DFT results

Calculations on neutral As on the Ga site (As_Ga) (site 1 of 2) in In4Ga2PAs5 in Pm (24-atom cell, from the pure elements) with rev-vdW-DF2 (remark: doubtful: it includes the strain energy of another functional's geometry) yield a formation enthalpy of 1.80 eV. With r2SCAN, we obtain for a neutral Co vacancy defect (v_Co) (site 1 of 2) in Ti5Co4Pd in P4/mmm (40-atom cell) a spin polarisation near the Fermi level of 41.31 % and a maximum local spin moment of 1.293 Bohr magnetons. Calculations on a Hf-for-Ta substitution (Hf_Ta) in TiTa2 in I4/mmm (1 in 18) with r2SCAN yield a mean density of states in a window of roughly ±0.4 eV centred on E_F of 1.494 states/eV per atom. With PBEsol, we obtain for a (110)-oriented RhCoNiAl3 surface in P4mm (6.2 Å film) a magnetic moment per atom of 0.01 μB/atom.